Computed values

| formula | system | method | remark | product desorption energy [eV] |
|---|---|---|---|---|
| α-cristobalite SiO2(101) with 4.9 single silanols per nm² | etch step (*NH)2(*O)SiF + HF(g) + HF(g) → (*NH)(*O)SiF2···*NH2 + HF(g) (HF adding across the Si-N back bond, with a second HF as the proton's relay; NH in place of two of the site's O neighbours), 1.63 nm² cell | ωB97M-V//r2SCAN+rVV10 with a CCSD(T) cluster correction | not checked against measurements; a better way to the gas may need less | 0.59 |